First-principles data

1. Zr2IrP (P21/m, no. 11), (010) slab, film thickness 5.7 Å: DFT (r2SCAN) mean distance to the nearest neighbour 2.550 Å, distance between the film's outermost nuclei 3.857 Å, shortest distance between two atoms 2.471 Å
2. CuAl2-type Fe2B, (101) slab, film thickness 6.4 Å: MS2 density of states within about 0.2 eV of the Fermi level 0.500 states/eV per atom, spin polarisation near the Fermi level -15.50 %, largest spin moment on one atom 2.607 μB
3. CaAg2Zn2 (I4/mmm): DFT (r2SCAN) density of states within about 0.4 eV of the Fermi level 0.410 states/eV per atom
4. Mg6Y2Zr (P6/mmm, no. 191), (11-20) slab, film thickness 8.9 Å: WC work function 3.1 eV
5. Sr6Mg2N (Fm-3m, no. 225), neutral missing Sr atom, 36-atom simulation cell: optB88-vdW density of states within about 0.4 eV of the Fermi level 0.956 states/eV per atom
6. Nb3W (R-3m), (0001) surface, 5.6 Å film: DFT (PBEsol) (remark: doubtful) density of states within about 0.2 eV of the Fermi level 0.986 states/eV per atom
7. MgLa2NbO6 (R-3), Cl substituting for O, 1 in 18: DFT (PBEsol) substitution energy 3.7 eV
8. RhPdIn2 (P4/mmm, no. 123), neutral Pd-on-In antisite, 32-atom simulation cell: r²SCAN+SOC density of states within about 0.4 eV of the Fermi level 0.418 states/eV per atom
9. CaIrAl6 (P4/mmm, no. 123): DFT (LDA) (remark: doubtful: it includes the strain energy of another functional's geometry) energy of formation -0.4 eV per atom
10. La2OSe2 (Cmc21), (110) surface, 8.0 Å film: PBEsol+D3(BJ) electron affinity 2.8 eV
11. Cu3Sn (P63/mmc, no. 194), substitutional Pd impurity at the Cu site, 1 out of 18: DFT (r2SCAN) (remark: doubtful) substitution energy -0.8 eV
12. MgZn5S5Se (Cm, no. 8), neutral S self-interstitial, 36-atom simulation cell: hybrid DFT (HSE06) largest shift of a host atom 1.131 Å
13. LuB12 (Fm-3m, no. 225), (001) slab, film thickness 11.1 Å: r²SCAN+rVV10 work function 5.5 eV [experiment: LuB12 (phase not stated): work function = 4.3 eV (compact sample, effective value at 1900 K, thermionic emission)]
14. PdTaF6 (C2/m, no. 12), atomically thin sheet, 1-layer slab: vdW-DF3-opt2 work function 6.4 eV
15. Ca2MgNi2 (Immm, no. 71): DFT (PBEsol) elastic Debye temperature 333.0 K
16. A15 Mo3Pt (Pm-3n, no. 223), substitutional As impurity at the Pt site, 12.5% As-doped: HSE12s density of states within about 0.4 eV of the Fermi level 0.734 states/eV per atom
17. Sr8Sb5Te (I-4, no. 82), neutral missing Sr atom (site 2 of 2), 28-site supercell, all Δμ = 0 relative to the elemental phases: DFT (r2SCAN) defect formation energy 3.9 eV
18. Ta10W (C2/m, no. 12): hybrid DFT (HSE06) (remark: doubtful: it includes the strain energy of another functional's geometry) energy of formation 0.0 eV per atom
19. InBP2 (R3m, no. 160): r²SCAN+SOC density of states within about 0.4 eV of the Fermi level 0.060 states/eV per atom
20. MgYPt4Al2 (R-3m): PET-OMat-S (machine-learned potential) energy of formation -1.0 eV per atom
21. KZnP (P63/mmc, no. 194): DFT (LDA) energy of formation -0.5 eV per atom
22. cubic BaSnO3, substitutional Mo impurity at the Sn site, 1 out of 7: r²SCAN+rVV10 (remark: doubtful: differences from other cells or methods may come from unequal k-meshes, smearings or other settings) largest spin moment on one atom 1.223 μB
23. Ca2MnTaO6 (P21/m, no. 11), neutral missing Ta atom, 40-atom simulation cell: DFT (r2SCAN) net spin moment of the cell 11 μB, largest spin moment on one atom 2.589 μB
24. La2SiO5 (P21/c, no. 14), substitutional Bi impurity at the Si site, 1 out of 4: AM05 (remark: doubtful: it includes the strain energy of another functional's geometry) substitution energy 7.9 eV
25. UCoSn (P-62m, no. 189): DFT (PBEsol) density of states within about 0.2 eV of the Fermi level 1.700 states/eV per atom, spin polarisation near the Fermi level 75.89 %, largest spin moment on one atom 1.761 μB
26. KNa2YBr3Cl3 (P1, no. 1): hybrid DFT (HSE06) energy of mixing from KNa2YCl6 and KNa2YBr6 in the R3 structure 1.774 meV/atom
27. EuSeS (Cm): PET-OMat-S (machine-learned potential) bulk modulus 33 GPa
28. Mg4Zn2CoNiF16 (P-1, no. 2): DFT (r2SCAN) energy of formation -3.2 eV per atom
29. stannite-type Cu2HgSnTe4, substitutional Li impurity at the Cu site, 25% Li-doped: vdW-DF-cx computed gap between filled and empty levels 0.000 eV
30. Au2AgZn4 (R-3m, no. 166), (10-11) slab, film thickness 11.1 Å: r²SCAN+SOC work function 4.1 eV
31. ScGa2F9 (P-3m1, no. 164): GW (G0W0 from HSE06) computed band gap 10.9 eV
32. TiNb3Ga2 (Cmmm, no. 65): DFT (r2SCAN) (remark: doubtful: it includes the strain energy of another functional's geometry) energy of formation -0.3 eV per atom